Simulation summary

compound & symmetry & method & result \\
\hline
RbBS3 & P21/c & HSE06 hybrid DFT & calculated E$_g$^dir 3.57 eV; calculated band-gap energy (incl. SOC) 3.47 eV \\
Al1 Br5 Ge1 & Cc, no. 9 & HSE06 hybrid DFT & calculated E$_g$^dir 3.65 eV; calculated band-gap energy (incl. SOC) 3.58 eV \\
Cr2 Ga1 In1 O6 & R3, no. 146 & r2SCAN+U & calculated E$_g$^dir 2.73 eV \\
Ba3 Ce1 S7 & Imm2, no. 44 & HSE06 hybrid DFT & calculated E$_g$^dir 2.12 eV; calculated band-gap energy (incl. SOC) 1.92 eV; calculated E$_g$^dir (with SOC) 2.03 eV \\
Ca1 Ge1 P2 & C2/c, no. 15 & HSE06 hybrid DFT & calculated E$_g$^dir 1.54 eV; calculated band-gap energy (incl. SOC) 1.54 eV \\
Cs4 S4 Si1 & P4$_2$/nmc, no. 137 & HSE06 hybrid DFT & calculated E$_g$^dir 3.84 eV; calculated band-gap energy (incl. SOC) 3.74 eV \\
Ag1 Cl7 Fr2 & I4/mmm, no. 139 & r2SCAN+rVV10 & calculated E$_g$^dir 1.06 eV; calculated band-gap energy (incl. SOC) 1.03 eV; calculated E$_g$^dir (with SOC) 1.05 eV \\
Cl1 K1 O2 S1 & P2$_1$, no. 4 & HSE06 hybrid DFT & calculated E$_g$^dir 4.51 eV; calculated band-gap energy (incl. SOC) 4.41 eV \\